DFT results

With HSEsol, we obtain for the (001) surface plane of Al3Fe (#136) (12.6 Å film) a calculated band-gap energy of 0.51 eV.
Calculations on Ge2Si (#141) with r²SCAN yield a calculated band-gap energy of 0.70 eV.
Calculations on AgClCs2 (#63) with r²SCAN yield a calculated band-gap energy of 0.00 eV.
Calculations on the (110) surface plane of AlIrMgRh (#216) (6.4 Å film) with HSE12s yield a calculated band-gap energy of 0.00 eV.
Calculations on the (101) surface plane of Bi3Pd4 (#139) (7.0 Å film) with HSE yield a calculated band-gap energy of 0.00 eV.
With GGA-PBEsol, we obtain for a (010)-oriented film of BaGa2Si2Sr2 (about 12 Å thick (on the ordered crystal's own axes), with Na for the outermost Ba) a calculated band-gap energy of 0.00 eV.
Calculations on BrCl3O4Pb4Sr2 (#1) with B1WC yield a calculated band-gap energy of 3.38 eV.
With r²SCAN, we obtain for MoTa2Ti (#71) a calculated band-gap energy of 0.00 eV.
With r²SCAN, we obtain for the (11-20) surface plane of N2W (#181) (12.6 Å film) a calculated band-gap energy of 0.00 eV.
Calculations on the (11-20) surface plane of AlAsInSb (#156) (4.3 Å film) with r²SCAN yield a calculated band-gap energy of 1.95 eV.
With HSE, we obtain for the (111) surface plane of Br6PoRb2 (#225) (18.7 Å film) a calculated band-gap energy of 3.43 eV.
Calculations on Mg5S3SeTe (#44) with GGA-PBEsol yield a calculated band-gap energy of 0.85 eV.
Calculations on a (10-10)-oriented film of Al3IrNb2 (about 9 Å thick (on the ordered crystal's own axes), with Co for the outermost Al) with HSE yield a calculated band-gap energy of 0.00 eV.
With HSE, we obtain for the (110) surface plane of Ge2RuW (#225) (6.5 Å film) a calculated band-gap energy of 0.00 eV.
Calculations on the (110) surface plane of HfIrMoZr (#216) (6.9 Å film) with HSE yield a calculated band-gap energy of 0.00 eV.
Calculations on the (110) surface plane of Mn4Nb5W (#123) (4.3 Å film) with r²SCAN+rVV10 yield a calculated band-gap energy of 0.00 eV.
With r²SCAN, we obtain for the (010) surface plane of Br3K2Tl (#71) (13.1 Å film) a calculated band-gap energy of 4.39 eV.
Calculations on the (10-10) surface plane of MgPb3S2Se2 (#166) (5.9 Å film) with LDA yield a calculated band-gap energy of 0.78 eV.
With r²SCAN, we obtain for the (001) surface plane of P2Pt5 (#15) (3.7 Å film) a calculated band-gap energy of 0.00 eV.
With HSE, we obtain for Hf3Mn2S8 (#12) a calculated band-gap energy of 1.51 eV.
With TM, we obtain for the (110) surface plane of CoLaP2Pd (#129) (4.1 Å film) a calculated band-gap energy of 0.00 eV.
With r²SCAN, we obtain for the (11-20) surface plane of MgRh4Sb2Y (#166) (6.7 Å film) a calculated band-gap energy of 0.00 eV.
With DD-RSH-CAM, we obtain for ClH2HgN (#51) a calculated band-gap energy of 5.01 eV.
With r²SCAN, we obtain for the (001) surface of TiTaSb (I4/mmm) (14.3 Å film) a calculated band-gap energy of 0.00 eV.